Simulation summary

When PbCN2 (Pnma) is measured, the density is 6.8 g/cm³. r2SCAN+rVV10 gives lead cyanamide (P21/m) a ρ_calc of 6.32 g/cm³, a formation energy with respect to competing phases of 65 meV per atom and a cohesive energy (E_coh) of 5.06 eV/atom. r2SCAN+rVV10 predicts that Hg2ZnBr6 (C222) has a ρ_calc of 5.53 g/cm³ and a cohesive energy (E_coh) of 2.00 eV/atom. r²SCAN predicts that Li6TlTe (R-3m) has a ρ_calc of 3.99 g/cm³, a formation energy with respect to competing phases of 46 meV per atom, a cohesive energy (E_coh) of 2.27 eV/atom and an electronic density of states at the Fermi level N(EF) of 0.16 per eV per atom. r2SCAN+rVV10 predicts that Lu3Ir2Si3 (Cmcm) has a ρ_calc of 11.63 g/cm³, a formation energy with respect to competing phases of 22 meV per atom, a cohesive energy (E_coh) of 6.52 eV/atom and an electronic density of states at the Fermi level N(EF) of 0.39 per eV per atom. r2SCAN+rVV10 gives KBaBi (P-62m) a ρ_calc of 5.08 g/cm³, a formation energy with respect to competing phases of 59 meV per atom and a cohesive energy (E_coh) of 2.78 eV/atom. LDA predicts that BaOs2As2 (I4/mmm) has a ρ_calc of 10.83 g/cm³ and an electronic density of states at the Fermi level N(EF) of 0.44 per eV per atom. r²SCAN predicts that Ba3Ir4Ge4 (I-43m) has a ρ_calc of 10.04 g/cm³, a formation energy with respect to competing phases of 80 meV per atom, a cohesive energy (E_coh) of 5.16 eV/atom and an electronic density of states at the Fermi level N(EF) of 0.57 per eV per atom. Experiment gives RhAsSe (pyrite type, Pa-3) a density of 8.16 g/cm³ (298 K, X-ray density). r2SCAN+rVV10 gives RhAsSe (P213) a ρ_calc of 8.10 g/cm³, a formation energy with respect to competing phases of 10 meV per atom and a cohesive energy (E_coh) of 4.54 eV/atom. r²SCAN predicts that Zr2B2N (R-3m) has a ρ_calc of 6.57 g/cm³, a formation energy with respect to competing phases of 44 meV per atom, a cohesive energy (E_coh) of 7.08 eV/atom and an electronic density of states at the Fermi level N(EF) of 0.22 per eV per atom. r²SCAN gives ZrNb7 (P4/mmm) a ρ_calc of 8.25 g/cm³, a cohesive energy (E_coh) of 6.30 eV/atom and an electronic density of states at the Fermi level N(EF) of 1.509 per eV per atom. r²SCAN predicts that Mg3Pb (Pm-3m) has a ρ_calc of 5.04 g/cm³, a formation energy with respect to competing phases of 36 meV per atom, a cohesive energy (E_coh) of 2.08 eV/atom and an electronic density of states at the Fermi level N(EF) of 0.38 per eV per atom. GGA-PBEsol predicts that K2LiS (P4/nmm) has a ρ_calc of 1.53 g/cm³ and an electronic density of states at the Fermi level N(EF) of 0.23 per eV per atom.